kappa-Ga2O3 (Pna21) by r2SCAN meta-GGA => mean on-site force constant Φ_ii of Ga 309 N/m, mean on-site force constant Φ_ii of O 254 N/m
monoclinic IrCa3O6 (P21/c) by r2SCAN meta-GGA => mean on-site force constant Φ_ii of Ca 130 N/m, mean on-site force constant Φ_ii of Ir 744 N/m, mean on-site force constant Φ_ii of O 191 N/m
Bi3Ga5O12 (Ia-3d) by r2SCAN meta-GGA => mean on-site force constant Φ_ii of Bi 163 N/m, mean on-site force constant Φ_ii of Ga 304 N/m, mean on-site force constant Φ_ii of O 191 N/m
Zr2Ni2Sn (P42/mnm) by r2SCAN meta-GGA => mean on-site force constant Φ_ii of Zr 137 N/m, mean on-site force constant Φ_ii of Ni 104 N/m, mean on-site force constant Φ_ii of Sn 122 N/m
D023 Pd3Mn (I4/mmm) by r2SCAN meta-GGA => mean on-site force constant Φ_ii of Mn 94 N/m, mean on-site force constant Φ_ii of Pd 136 N/m
Ba2SiS4 (P21/m) by r2SCAN+rVV10 => mean on-site force constant Φ_ii of Ba 69 N/m, mean on-site force constant Φ_ii of Si 316 N/m, mean on-site force constant Φ_ii of S 128 N/m
tetragonal Al2MnTe4 (I-4) by r2SCAN+rVV10 => mean on-site force constant Φ_ii of Mn 89 N/m, mean on-site force constant Φ_ii of Al 134 N/m, mean on-site force constant Φ_ii of Te 109 N/m
monoclinic Zn2Cd2TeSe3 (C2) by r2SCAN+rVV10 => mean on-site force constant Φ_ii of Cd 88 N/m, mean on-site force constant Φ_ii of Zn 94 N/m, mean on-site force constant Φ_ii of Te 128 N/m, mean on-site force constant Φ_ii of Se 126 N/m
monoclinic Cu2BaF7 (C2/c) by r2SCAN meta-GGA => mean on-site force constant Φ_ii of Ba 76 N/m, mean on-site force constant Φ_ii of Cu 296 N/m, mean on-site force constant Φ_ii of F 101 N/m
monoclinic LuKP2O7 (P21/c) by r2SCAN meta-GGA => mean on-site force constant Φ_ii of K 25 N/m, mean on-site force constant Φ_ii of Lu 272 N/m, mean on-site force constant Φ_ii of P 1037 N/m, mean on-site force constant Φ_ii of O 361 N/m
monoclinic AlGaBaO4 (C2) by r2SCAN meta-GGA => mean on-site force constant Φ_ii of Ba 88 N/m, mean on-site force constant Φ_ii of Ga 394 N/m, mean on-site force constant Φ_ii of Al 464 N/m, mean on-site force constant Φ_ii of O 247 N/m
orthorhombic MoHoB4 (Pbam) by r2SCAN meta-GGA => mean on-site force constant Φ_ii of Ho 199 N/m, mean on-site force constant Φ_ii of Mo 402 N/m, mean on-site force constant Φ_ii of B 253 N/m
orthorhombic SrGeOS (Pbcm) by r2SCAN meta-GGA => mean on-site force constant Φ_ii of Sr 94 N/m, mean on-site force constant Φ_ii of Ge 201 N/m, mean on-site force constant Φ_ii of O 156 N/m, mean on-site force constant Φ_ii of S 100 N/m
InAsF6 (R-3) by r2SCAN meta-GGA => mean on-site force constant Φ_ii of In 18 N/m, mean on-site force constant Φ_ii of As 808 N/m, mean on-site force constant Φ_ii of F 176 N/m
orthorhombic ZrZnMgO4 (Imma) by r2SCAN meta-GGA => mean on-site force constant Φ_ii of Mg 172 N/m, mean on-site force constant Φ_ii of Zn 134 N/m, mean on-site force constant Φ_ii of Zr 381 N/m, mean on-site force constant Φ_ii of O 196 N/m
Bi2FeSnO6 (P21/c) by r2SCAN+U => mean on-site force constant Φ_ii of Bi 179 N/m, mean on-site force constant Φ_ii of Fe 129 N/m, mean on-site force constant Φ_ii of Sn 390 N/m, mean on-site force constant Φ_ii of O 146 N/m
rhombohedral Nb2Ba4TeO12 (R3m) by r2SCAN meta-GGA => mean on-site force constant Φ_ii of Ba 109 N/m, mean on-site force constant Φ_ii of Nb 533 N/m, mean on-site force constant Φ_ii of Te 688 N/m, mean on-site force constant Φ_ii of O 190 N/m
monoclinic Mn2Te3O8 (C2/c) by r2SCAN+U => mean on-site force constant Φ_ii of Mn 139 N/m, mean on-site force constant Φ_ii of Te 439 N/m, mean on-site force constant Φ_ii of O 200 N/m
monoclinic YC2 (C2/m) by r2SCAN meta-GGA => mean on-site force constant Φ_ii of Y 173 N/m, mean on-site force constant Φ_ii of C 405 N/m
monoclinic ScY2Na3Se6 (C2/m) by r2SCAN+rVV10 => mean on-site force constant Φ_ii of Na 32 N/m, mean on-site force constant Φ_ii of Y 129 N/m, mean on-site force constant Φ_ii of Sc 105 N/m, mean on-site force constant Φ_ii of Se 95 N/m
NZP-type RbTi2P3O12 by r2SCAN meta-GGA => mean on-site force constant Φ_ii of Rb 48 N/m, mean on-site force constant Φ_ii of Ti 375 N/m, mean on-site force constant Φ_ii of P 972 N/m, mean on-site force constant Φ_ii of O 345 N/m
monoclinic BiLuO4 (C2/c) by r2SCAN meta-GGA => mean on-site force constant Φ_ii of Lu 209 N/m, mean on-site force constant Φ_ii of Bi 423 N/m, mean on-site force constant Φ_ii of O 184 N/m
MgMnVF6 (P42nm) by r2SCAN+U => mean on-site force constant Φ_ii of Mg 187 N/m, mean on-site force constant Φ_ii of Mn 169 N/m, mean on-site force constant Φ_ii of V 253 N/m, mean on-site force constant Φ_ii of F 114 N/m
Nb2C (P-3m1) by r2SCAN meta-GGA => mean on-site force constant Φ_ii of Nb 260 N/m, mean on-site force constant Φ_ii of C 250 N/m